Calculated properties

r²SCAN gives B$_{4}$N$_{2}$PAs [R3m] (-1% uniaxial strain along [0001]) a volume of 9.2 Å³/atom.
r2SCAN+rVV10 predicts that Mg3Sc3Cu2 [P-62m] has a calculated band gap of 0.00 eV.
GGA-PBEsol gives B$_{6}$AlP$_{5}$As$_{2}$ [R3m] a bulk modulus of 138 GPa.
r2SCAN+rVV10 gives CaZrPbO$_{5}$ [P$\bar{1}$] (-1.2% uniaxial strain along [100]) a calculated band gap of 2.03 eV.